Calculated properties

Q: What does HISS + transition-state theory with r²SCAN prefactors give for V_O in a-In-Ga-Zn-O (In:Ga:Zn = 1:3:6) (model 8 (154 atoms/cell)) (remark: a learned potential made the glass; not checked against measurements)?
A: The log10 of the defect's diffusivity in cm²/s (at 100 °C, Fermi level at the conduction band minimum, with trapping at charge 0) is -26.1, the log10 of the defect's diffusivity in cm²/s (at 200 °C, Fermi level at the conduction band minimum, with trapping at charge 0) is -20.8, the log10 of the defect's diffusivity in cm²/s (at 300 °C, Fermi level at the conduction band minimum, with trapping at charge 0) is -17.3 and the log10 of the defect's diffusivity in cm²/s (at 400 °C, Fermi level at the conduction band minimum, with trapping at charge 0) is -14.8.

Task: estimate the scalar-relativistic LDA result for a homonuclear pair of neutral strontium atoms in isolation (lowest electronic state found, relative to the separated-atom limit) (remark: not checked against measurements).
Answer: interaction energy (2.2 Å apart) 4.279 eV, interaction energy (2.4 Å apart) 2.796 eV, interaction energy (2.6 Å apart) 2.010 eV, interaction energy (2.8 Å apart) 1.574 eV, interaction energy (3 Å apart) 1.097 eV and interaction energy (3.25 Å apart) 0.682 eV

Task: estimate the rev-vdW-DF2 result for the (100) facet of TiN, N/Ti-terminated, with adsorbed C6H6 (simulation cell of 1.07 nm² in the surface plane).
Answer: work function (0.9 per nm²) 2.93 eV, mean Bader charge per adsorbate (0.9 per nm²) -0.05 e, work function (1.9 per nm²) 2.85 eV, mean Bader charge per adsorbate (1.9 per nm²) -0.07 e, work function (2.8 per nm²) 2.79 eV and mean Bader charge per adsorbate (2.8 per nm²) -0.06 e

Q: What does RPBE//r²SCAN+rVV10 give for the reaction H2(g) + CH3* → H* + CH4(g) (exchange with a surface group; the molecule's H atom bonds to the surface group's C atom, and the rest of the molecule stays on the surface) at a surface Ga atom on otherwise uncovered (11-20) surface of GaN (H bonded to a neighbouring N, A = 1.14 nm² per cell) (remark: not checked against measurements; a state may be no true minimum)?
A: The adsorption energy before reaction (negative if bound) is 0.11 eV.

Task: estimate the r²SCAN+rVV10 result for one Co atom on free-standing graphene with a trivacancy (at its adsorption site) (remark: this method missed its lab check).
Answer: distance from the sheet's mid-plane 0.24 Å

Q: What does r²SCAN+rVV10 give for one Ne atom in OSG network (SiCOH) of composition Si27C18O45H54 with 1.5 silicon atoms per CH3 group (guest at the saddle point, in the migration bottleneck of one glass model, centred 1.65 Å from the nearest atom before gas insertion, tightest contact Ne to H 2.28 Å) (remark: the glass is a bond-switching model; the top is approximate, as no saddle converged)?
A: The harmonic wavenumber of the guest with the glass held still (highest mode) is 130 cm-1 and the harmonic wavenumber of the guest with the glass held still (2nd highest mode) is 50 cm-1.

Task: estimate the ωB97X-D3(BJ) result for gaseous CaCl (name: calcium monochloride).
Answer: zero-point energy 0.024 eV and harmonic wavenumber 387 cm-1

Q: What does RPBE//r²SCAN+rVV10 give for the reaction H* + H* → H2(g) (recombinative desorption) at two neighbouring atoms of a step's edge (Ge-H and Ge-H) on stepped Si(001)-2x1:H surface, SB steps, no rebonding at the edge (4.73 nm² slab cell) (remark: r2SCAN+rVV10 missed its lab check on barriers; a spin crossing wasn't calculated; a state with two lone dangling bonds may have a lower, spin-polarized form)?
A: The activation barrier is 1.65 eV and the reverse barrier (from the adsorbed products) is 0.11 eV.

Q: What does ωB97X-D3(BJ) give for gaseous GeH2Br⁻ (singlet, anion of: bromogermyl radical)?
A: The harmonic wavenumber (mode 1 of 6 in ascending order) is 214 cm-1, the harmonic wavenumber (mode 2 of 6 in ascending order) is 616 cm-1, the harmonic wavenumber (mode 3 of 6 in ascending order) is 650 cm-1, the harmonic wavenumber (mode 4 of 6 in ascending order) is 915 cm-1, the harmonic wavenumber (mode 5 of 6 in ascending order) is 1835 cm-1 and the harmonic wavenumber (mode 6 of 6 in ascending order) is 1837 cm-1.

Task: estimate the harmonic transition-state theory on r²SCAN+rVV10//rev-vdW-DF2 result for the reaction NH3* + Cl* → NH2* + HCl* on Ru/Si-terminated CsCl-type RuSi(110) (remark: the same calculation in rev-vdW-DF2 missed its lab check on barriers).
Answer: log10 of the forward rate constant in s⁻¹ (200 °C, per site at unit coverages) -1.2, log10 of the forward rate constant in s⁻¹ (300 °C, per site at unit coverages) 1.0, log10 of the forward rate constant in s⁻¹ (400 °C, per site at unit coverages) 2.6 and log10 of the backward rate constant in s⁻¹ (300 °C, per site at unit coverages) 11.3

Q: What does DFT (r2SCAN) give for a-HfO2/a-InGaZnO4 interface with a nearby oxygen vacancy (at a depth of 2.4 Å in amorphous InGaZnO4 from interface 1, with 1 Ga, 2 In and 1 Zn nearest neighbors) (remark: one site in one model; shallow levels aren't counted; includes a wider rearrangement of the stack; a lower structure may be missing)?
A: The stable charge across the gap of amorphous InGaZnO4 is 2 e.

Task: estimate the HSE06 (partly with r²SCAN force constants) + T-matrix and Boltzmann transport result for the point defect B_Hf in m-HfO2 (q = -1, B relaxed into a vacancy–B_i-like complex, phonon–electron scattering omitted, n_def = 1 × 10^20 cm^-3, directional avg.) (remark: the same calculation in r2SCAN missed its lab check on dopants that give free carriers; the defect's scattering is probably a little low; the host's anharmonic force constants fit less well than usual).
Answer: lattice thermal conductivity at 300 K (with only the defect's force-constant change) 9.36 W/(m K)

Task: estimate the transition-state theory on rev-vdW-DF2//r²SCAN+rVV10 result for the reaction [C2H6N]* + Hf(MeCp)2Me(OMe) → Me* + [C2H6N]Hf(MeCp)2(OMe) (Hf(MeCp)2Me(OMe) = methoxo(methyl)bis(methylcyclopentadienyl)hafnium) at a full inhibitor layer of bis(dimethylamino)dimethylsilane (bound by SiMe2(NMe2)2 → SiC4H12N* + C2H6N*; 1.3 per nm²) on clean tungsten (110) surface (1.48 nm² slab cell, gas phase at 10 Pa) (remark: not checked against measurements; from a constrained structure, not a true saddle; with estimated vibrations).
Answer: log10 of the rate constant of the reaction from the adsorbed state in s⁻¹ (250 °C) -14.3

Q: What does hybrid DFT (HSE06) give for the point defect I_Te in sphalerite ZnTe (remark: this method missed its lab check)?
A: The highest stable charge is 1 e and the lowest stable charge is -1 e.

Q: What does RPBE//rev-vdW-DF2 give for CH3CNC* → CH2CNC* + H* on Ru(0001) (remark: not checked against measurements)?
A: The reaction energy (each species adsorbed separately) is -0.10 eV.

Task: estimate the LAK on r²SCAN geometries result for an O atom (bonded to 2 Ga and 1 Zn; to 2 Ga and 2 Zn without the defect; 2.82 Å from the defect) at an O vacancy (charge 0; the missing O was bonded to 1 Ga and 3 Zn; nearest metals Zn at 1.5 Å, Ga at 1.7 Å, Zn at 1.8 Å, Zn at 2.5 Å and Ga at 3.3 Å) in a-GaZnO (Ga:Zn = 1:1) (remark: such values missed their lab check; a learned potential made the glass).
Answer: quadrupole coupling C_Q of ¹⁷O 3.29 MHz

Task: estimate the DFT (r2SCAN) result for the point defect B_i in tetragonal TiAl3 (I4/mmm) (most favorable position, B surrounded by 5 Al and 1 Ti atoms).
Answer: vibrational energy ħω of B in the fixed host (lowest of three modes) 62 meV, vibrational energy ħω of B in the fixed host (middle of three modes) 62 meV and vibrational energy ħω of B in the fixed host (highest of three modes) 62 meV

Task: estimate the optB88-vdW//rev-vdW-DF2 result for Ni(CH3C(O)CHC(CH2)O)(acac) adsorbed on Ni(111) (acac: acetylacetonate) (remark: the same calculation in rev-vdW-DF2 missed its lab check).
Answer: formation energy (against Ni(s), CH4(g), H2O(g) and H2(g)) 8.82 eV

Task: estimate the CCSD(T)//PBE0-D3(BJ) result for the gas-phase reaction Ge(nBu)Cl3 → GeCl3 + nBu.
Answer: bond dissociation enthalpy at 298 K 332.8 kJ/mol

Q: What does rev-vdW-DF2//r²SCAN+rVV10 give for the reaction C6H6N* + H2O → aniline + OH* at a full inhibitor layer of aniline (bound by aniline + OH* → C6H6N* + H2O; 2.3 per nm²) on hydroxylated monoclinic ZrO2(-111) facet bearing 4.5 bridging OH groups per square nanometer (lateral cell area: 1.33 nm²) (remark: r2SCAN+rVV10 missed its lab check on layers' densities and losses)?
A: The activation barrier (from the adsorbed state) is 0.33 eV, the transition-state energy (relative to the separated reactants) is -0.50 eV, the reaction energy (from the separated reactants to the adsorbed products) is -1.05 eV, the reaction energy (from the separated reactants to the separated products) is 0.03 eV and the desorption energy of the gaseous product is 1.08 eV.

Q: What does r²SCAN with HSE06 band edges give for the point defect Mn_Ge in tetragonal GeSi3 (P-4m2) (alloy with ordered site occupancies) (remark: less sure for a partly filled d or f shell; this method missed its lab check)?
A: The transition level above valence band (+1/0) is 0.18 eV, the transition level below conduction band (+1/0) is 0.74 eV, the transition level above valence band (0/-1) is 0.69 eV and the transition level below conduction band (0/-1) is 0.24 eV.

Q: What does r²SCAN+rVV10 give for an isolated SnO2(100) slab of 10 cation planes built from the α-PbO2-like Pbcn phase (pristine surface, indexed using lattice parameters 4.7, 5.7 and 5.2 Å) (remark: not checked against measurements)?
A: The surface energy (mean of both faces) is 2.1 J/m², the energy relative to the bulk rutile (P42/mnm) phase is 443.0 meV per cation, the energy of the crystal that it was cut from relative to the bulk rutile (P42/mnm) phase is 41.3 meV per cation and the magnitude of the difference between its faces' vacuum levels is 0.00 eV.

Q: What does CCSD(T)//ωB97X-D3(BJ) give for the gas-phase reaction Al(CH3)3 + cyclo[NHSiH2NHSiH2] → Al(NHSiH2NHSiH2CH3)(CH3)2 (second reactant: a molecular model of a silazane ring of two Si; surface modeled: silicon nitride) (remark: not checked against measurements; a structure keeps a stray imaginary mode)?
A: The activation enthalpy at 298 K (from separated reactants, singlet path) is -27.2 kJ/mol.

Task: estimate the DFT (LDA) result for vacancy-compensated Mg-doped Pca2₁ Hf0.5Zr0.5O2, Mg on 3.12% of cation sites and vacancies on 1.56% of O sites (ε = -2% (biaxial), (111) film, Zr16Hf15MgO63 SQS supercell, uniform P reversal, spacer and polar layers trading places) (remark: the same calculation in r2SCAN+rVV10 missed its lab check; real films switch at far lower fields).
Answer: intrinsic coercive field from the path's steepest slope (forward) 9.0 MV/cm and intrinsic coercive field from the path's steepest slope (backward) 6.1 MV/cm